formula & symmetry & method & result \\
\hline
ScIr$_{7}$ & Fm$\bar{3}$m, cubic & r²SCAN & field gradient Vzz (Sc) 0.00 ×10²¹ V/m² \\
Sc$_{2}$Si & P4/nmm, tetragonal & r²SCAN & field gradient Vzz (Si) -0.43 ×10²¹ V/m²; field gradient's asymmetry (Si) 0.00 \\